Calculated properties

NiSn2 in Pnnm was studied in DFT (PBEsol) (remark: without LO-TO splitting), where its ω_max(Γ) equals 245 1/cm.